At the r2SCAN+D3(BJ)-ATM level, SnSi3Ge2N8 [Pm] (remark: doubtful: it includes the strain energy of another functional's geometry) shows an E_form of -0.61 eV/atom.

According to rev-vdW-DF2, AlNbTi [P63/mmc] has an E_form of -0.33 eV/atom.

According to PET-OMat-S (machine-learned potential), Al4InP4As [R3m] has an E_form of -0.50 eV/atom.

According to OFR2, Sn2FeLiO6 [R3] (remark: not the ground state) has an E_form of -1.64 eV/atom.